First-principles data

α-cristobalite SiO2(101) with 4.9 single silanols per nm², band of the Hf-O stretch of O bonded to C and Hf (mixed with the bend of OH bonded to Hf and Si; one mode per cell) at the reacting site after the step O-HfCl3* + MeOH → O-HfCl2(OMe)* + HCl (earlier: HfCl4 binds at O-H and loses Cl as HCl), 1.6 nm² cell
functional: PBEsol
remark: such values missed their lab check in r2SCAN+rVV10; the product may have lower forms; less sure, as it couples to atoms that were held
harmonic wavenumber: 491 cm-1